Simulation summary

| Compound | Symmetry | System | Functional | CQ(⁶⁷Zn) [MHz] | Local spin population from Voronoi analysis [electrons] |
|---|---|---|---|---|---|
| wurtzite ZnO | - | substitutional Pt on the Zn site (Pt_Zn), charge +1, spin 1/2, about Cs symmetry, nucleus: Zn with 4 O at 1.95 to 2.03 Å, 3.07 Å from the atom with the most spin | PBEsol on HSE06 geometries | 18.8 | 0.003 |
| InGaZnO4 | P2/m | F interstitial defect (F_i), Ga and Zn ordered in rows, charge +2, spin 3/2, about Cs symmetry, nucleus: Zn with 5 O at 1.95 to 2.24 Å, 4.98 Å from the atom with the most spin, mean of 2 alike | PBEsol on HSE06 geometries | -5.45 | 0.025 |